According to r2SCAN+rVV10, the band of the Mo-Cl stretch of Cl bonded to Mo (one mode per cell) at the reacting site after the step MoO2Cl2 → MoO2Cl* + Cl* on clean monoclinic HfO2(-111) surface (1.3 nm² cell) (remark: the product may have lower forms) has an average length of the stretching bonds of 2.251 Å, a bond-projected interatomic force constant in Cartesian coordinates of 15.0 eV/Å² and a band composition (share of the assigned motion) of 78 %.

At the RPBE//rev-vdW-DF2 level, dissociation of adsorbed Al(CH3)ClF into Al(CH3)F* and Cl* on Al-terminated RuAl(100) (remark: this method puts whole depositions too far uphill) shows a reaction energy with each species adsorbed separately of 0.42 eV.

At the r2SCAN level, the asymmetric 19.1° tilt grain boundary about [0001], (2 -3 1 0)/(1 -1 0 0) in hcp Ru shows an area-normalized excess volume of 0.30 Å and a d_min(Ru-Ru) of 2.35 Å.

At the ωB97M-V//ωB97X-D3(BJ) level, the gas-phase dissociative ionization e⁻ + TaCl4(OPh) → TaCl4⁺ + OPh + 2 e⁻ (remark: not checked against measurements) shows an Eth (thermochemical, 0 K) of 10.42 eV.

At the HSE06-D3(BJ)//r2SCAN+rVV10 level, the reaction SiH3Cl(g) → SiH3* + Cl* (dissociative adsorption) at two neighbouring top atoms (bare Si and bare Si) on H-terminated Si(111) except at the reaction site (1.15 nm² cell) (remark: r2SCAN+rVV10 missed its lab check on barriers) shows a forward reaction barrier from the adsorbed state of 0.15 eV, a transition-state energy relative to the separated reactants of -0.26 eV, an activation energy of the reverse reaction of 2.51 eV and an overall reaction barrier, maximum energy rise from any state to a subsequent state of 0.15 eV.

At the ωB97X-D3(BJ) level, gaseous InMe(NEt2) (name: (diethylamido)(methyl)indium) shows a ZPE of 4.733 eV.

At the r2SCAN level, an O atom (bonded to 2 In and 2 Ga at 1.83 to 2.62 Å) in amorphous In-Ga oxide (In:Ga = 2:1) (defect-free, quenched sample 1) (remark: such values missed their lab check; a learned potential made the glass) shows an electric quadrupole coupling constant C_Q of the O-17 nucleus of 4.22 MHz and an electric field gradient asymmetry parameter of 0.46.

At the scalar-relativistic MP2 level, an isolated neutral Ni–Au atom pair (lowest electronic state found, classical scattering by the repulsive part of the potential, by centre-of-mass energy) (remark: not checked against measurements) shows a MTCS at 100 eV of 4.42 Å².